Simulation summary

Calculations on an O atom (bonded to 4 In at 2.08 to 2.23 Å) in amorphous In-Zn oxide (In:Zn = 2:1) (defect-free, quenched sample 4) with LAK on r²SCAN geometries (remark: such values missed their lab check; a learned potential made the glass) yield a ¹⁷O C_Q of 1.50 MHz. With rev-vdW-DF2, we obtain for the reaction Si2H6* → SiH3SiH2* + H* on Si-terminated tetragonal MoSi2(112) precovered with 4.0 PF3 per nm² (cell cross-section 1.24 nm^2) (remark: this method missed its lab check on clean surfaces' barriers; the surface itself rearranges; the layer rearranges into a lower form than its reference; an adsorbed state may be short-lived; the layer has a lower arrangement that the search missed; counts from the reactant's rearranged layer; the top may be too high, as its layer is in a higher form than the reactant's; the search may have missed a lower arrangement of the layer) an activation energy (E_a) relative to the adsorbed reactant state of 0.50 eV. Calculations on the reaction Si-O + NH3 → Si-NH2 + H-O of one molecule with one Si-O bond in densified amorphous SiO2 (lowest found in a search over such bonds) with rev-vdW-DF2 on r²SCAN+rVV10 geometries (remark: barely checked against measurements; the glass is a bond-switching model; probably about 0.2 eV too low, to judge by coupled cluster on molecules) yield a transition state energy E_TS (referenced to the free gas and pristine glass) of 0.41 eV. With G0W0@ωB97X-D3(BJ)//ωB97X-D3(BJ), we obtain for gaseous CH2CHO (name: vinoxy radical) (remark: not checked against measurements) a binding energy of occupied level 1, counted from the highest, with levels of like energy grouped of 10.4 eV, a binding energy of occupied level 2, counted from the highest, with levels of like energy grouped of 10.5 eV, a binding energy of occupied level 3, counted from the highest, with levels of like energy grouped of 10.8 eV, a binding energy of occupied level 4, counted from the highest, with levels of like energy grouped of 13.5 eV, a binding energy of occupied level 5, counted from the highest, with levels of like energy grouped of 14.7 eV and a binding energy of occupied level 6, counted from the highest, with levels of like energy grouped of 14.9 eV. Calculations on wurtzite AlN with 16.7% In and 16.7% La on the cation sublattice (σ = 0, Al32In8La8N48 SQS (one configuration), homogeneous P reversal, wurtzite → h-BN-like → inverted wurtzite) with DFT-LDA (remark: the same calculation in r2SCAN+rVV10 missed its lab check; real films switch at far lower fields) yield a forward intrinsic coercive field (maximum-slope estimate from the switching path) of 31.8 MV/cm and an ideal coercive field from the steepest point of the switching energy profile, backward of 33.5 MV/cm. With DFT (r2SCAN), we obtain for a Ga atom (bonded to 4 O; 3.36 Å from the defect) at an O vacancy (charge +2; the missing O was bonded to 4 Zn; nearest metals Zn at 2.3 Å, Zn at 2.5 Å, Zn at 2.7 Å, Zn at 2.7 Å and Ga at 3.3 Å) in amorphous gallium-zinc oxide (1:1 Ga:Zn) (remark: such values missed their lab check; a learned potential made the glass) a gallium-71 quadrupolar coupling C_Q of -8.6 MHz and a η (EFG) of 0.74. Calculations on Cr diffusion via vacancies in V2N (P-31m) (substituting for V, as a complex with a vacant V site) with DFT (r2SCAN) yield a Bader charge of Cr in the lowest-energy configuration of 0.70 e, a m_Cr, lowest-energy state of 1.83 μ_B, a defect relaxation volume in the ground state of -3.2 Å³ and a shortest Cr–N interatomic distance in the most stable configuration of 1.94 angstrom. Calculations on an O atom (bonded to 2 In and 1 Ga; 2.66 Å from the defect) at an O vacancy holding one H (charge -1; as H on metal; the missing O was bonded to 1 In, 2 Ga and 1 Zn; nearest metals Ga at 1.8 Å, In at 1.9 Å, Ga at 2.3 Å, Zn at 2.3 Å and Ga at 3.5 Å) in a-InGaZnO (In:Ga:Zn = 3:2:1) with DFT (r2SCAN) (remark: such values missed their lab check; a learned potential made the glass; metals trap two of the electrons, and in HSE06 such forms are almost never as stable as charge +1) yield a ¹⁷O C_Q of 5.22 MHz and a η (EFG) of 0.61.